Computed values

formula, symmetry, case, method, remark, result
Sn4Pt3MnBa2, "P-4m2, No. 115", "neutral Sn-site vacancy (V_{Sn}) (site 2 of 3), 30-atom cell, from the pure elements", PBEsol, -, formation energy E_f 2.24 eV
HgPbO3, R-3, "neutral Hg vacancy, 40-atom cell", r2SCAN, -, theoretical HOMO-LUMO energy gap ΔEHL 0.000 eV
FeCo4, I4/m, -, PBEsol+DMFT, -, largest long-lived d-shell local moment in the paramagnetic state 2.282 Bohr magnetons; maximum short-time (τ = 0) d-shell moment 2.613 Bohr magnetons
KRb2OCl, "Cmcm, No. 63", -, r2SCAN, -, hole conductivity effective mass (directional harmonic mean) 3.793 mₑ
IrW3, "Pm-3n, No. 223", -, r2SCAN, -, K0 337 GPa
RbBeCl3, Cmc21, "neutral H interstitial, 30-atom cell", r2SCAN, -, largest displacement magnitude among host-lattice atoms 0.314 Å
TcTl2F6, "P-3m1, No. 164", "Hg substituting for Tl (Hg_{Tl}), 1 in 6", LDA, "doubtful: the average over energy may be far from the value at the Fermi level itself, and can even change the other way", D(E) averaged from about 0.4 eV below to about 0.4 eV above EF 0.895 states/eV per atom
Ga8PtY2, "P4/mmm, No. 123", "neutral Ga-site vacancy (V_{Ga}) (site 2 of 3), 33-atom cell", PBEsol, -, D(E) averaged from about 0.4 eV below to about 0.4 eV above EF 0.342 states/eV per atom